{"formula": "gas-phase protolysis SiH(N(CH3)2)(NH2)2 + NH3 → Si(N(CH3)2)(NH2)3 + H2", "xc": "CCSD(T)//ωB97X-D3(BJ)", "reaction enthalpy at 298 K [kJ/mol]": -59.3}
{"formula": "GaAl3P4", "sg": "P-43m", "case": "Y on Ga's site, an ordered alloy, in the growth that favours it most, with chemical potentials relative to the elements of -2.7 eV for Y and 0 eV for Ga", "xc": "r²SCAN with HSE06 band edges", "remark": "not converged with the cell's size; the defect may not keep this charge in a larger cell; not checked against measurements", "formation energy with Fermi level at valence band top (charge +1) [eV]": 2.65}
{"formula": "hydroxylated anatase TiO2(001), with 4.7 terminal OH per nm²", "case": "Ti atom (in C6H15O3Ti; bonded to 3 O, and to 2 O of the surface) of the adsorbed product of the step O-H* + Ti(OEt)4 → O-Ti(OEt)3* + EtOH, coverage 0.78 per nm²", "xc": "HSE06 ΔSCF on r²SCAN+rVV10 geometries", "remark": "not checked against measurements; the real surface's full reconstruction is left out; the product may have lower forms; less sure for a transition metal in a compound", "core-level Ti 2p3/2 binding-energy shift (relative to Ti bonded to 4 O in gaseous Ti(OEt)4) [eV]": 0.49}
{"formula": "C adatom on Au(111)", "xc": "GGA-PBEsol", "remark": "the same calculation in r2SCAN+rVV10 missed its lab check on barriers", "hopping diffusion barrier in the easiest direction [eV]": 0.561}
{"formula": "amorphous SiO₂ with fluorine, reconstructed", "case": "one impact of a neutral 25 eV Xe atom, perpendicular incidence, target point 0.1 Å from the highest Si, line 0.89 Å from F lying 0.8 Å above the top and 0.10 Å from Si lying 0.4 Å below the top, substrate at 0 K, snapshot at the projectile's force maximum", "xc": "r²SCAN", "remark": "not checked against measurements; one trajectory, not a mean; a learned potential made the glass", "potential energy (relative to the slab at rest and the projectile far away) [eV]": 10.80}
{"formula": "rearranged form of amorphous InGaZnO4 with OH, then modified (added HCl: 3.4 per nm²)", "case": "recoil ejection of ZnCl from the surface, kick along the outward normal to the group ZnCl as a whole, which has 2 Zn-O bonds to the surface and whose Zn lies 1.08 Å below the highest atom, 1.16 nm² cell at 0 K, one trajectory after a recoil of 5.227 eV, the departing fragment being the kicked atoms with any ligands that hung on them, less any that have broken away", "xc": "r²SCAN molecular dynamics", "remark": "may be off, as the trajectory didn't conserve energy well; a learned potential made the glass", "greatest force pulling the departing fragment back [eV/Å]": 2.88, "rise of the departing fragment at the greatest force [Å]": 1.19}
{"formula": "CuAl₂", "sg": "I4/mcm, No. 140", "case": "freestanding 0.57-nm-thick (110)-oriented thin film, 5 atomic layers, Al termination on both faces, as-cut d12 = 1.35 Å to the subsurface Al layer, ordered Cl overlayer on the top face, coverage 4.9 atoms nm⁻², T = 300 K, I ∥ [11̄1̄]", "xc": "RPBE on rescaled r²SCAN geometries", "remark": "not checked against measurements", "ballistic conductance per width (Fermi level shifted by +0.2 eV) [G₀/nm]": 4.71}
{"formula": "a shorted capacitor of tetragonal (P4mm) PbTiO3 (001) between Cu(001) electrodes", "case": "16 cation planes thick, ending in TiO2 below and PbO above, fcc Cu strained to fit the film, abrupt single-domain model, polarized toward the top interface", "xc": "r²SCAN+rVV10", "remark": "the same calculation in HSE06 missed its lab check; the electrode is strained by up to 8.7%; a band edge is near the Fermi level in r2SCAN+rVV10, so carriers may spill into the film", "electron barrier (interface that the polarization points away from) [eV]": 1.00, "electron barrier (interface that the polarization points toward) [eV]": 0.25, "hole barrier (interface that the polarization points away from) [eV]": 1.02, "hole barrier (interface that the polarization points toward) [eV]": 1.77}